{"compound": "P63/mmc TaS2(0001) on a F-43m VFeSb(110) substrate", "method": "r2SCAN+rVV10", "remark": "this method failed a lab check: work of separation", "interface separation energy [J m⁻²]": 1.59}
{"compound": "Im-3m Nb(110) on a Cmce KO(111) substrate, lattice match 3", "method": "r2SCAN+rVV10", "remark": "this method failed a lab check: work of separation", "interface separation energy [J m⁻²]": 0.415}
{"compound": "Fm-3m HfN(100) on a P-3m1 ZrSe2(0001) substrate, lattice match 2", "method": "r2SCAN+rVV10", "remark": "this method failed a lab check: work of separation", "interface separation energy [J m⁻²]": 1.56}
{"compound": "P63mc InN(10-10) on a F-43m BAs(111)A substrate, lattice match 2", "method": "r2SCAN+rVV10", "interface separation energy [J m⁻²]": 3.16, "shortest distance across the interface [Å]": 1.49, "interfacial dipole [eV]": 0.416}